First-principles data

| Formula | Symmetry | Method | Remark | Energy of mixing from Cs2PoBr6 and Cs2PoCl6 in the Fm-3m structure [meV/atom] |
|---|---|---|---|---|
| Cs2PoBr2Cl4 | I4/mmm, no. 139 | DFT-LDA | doubtful: it includes the strain energy of another functional's geometry | 3.915 |
| Cs2PoBrCl5 | I4mm, no. 107 | HSE | doubtful: it includes the strain energy of another functional's geometry | 1.879 |